Calculations on Cu₂MgPd₃ in P-3m1, trigonal with r2SCAN yield a mean atomic volume of 13.8 Å³/atom.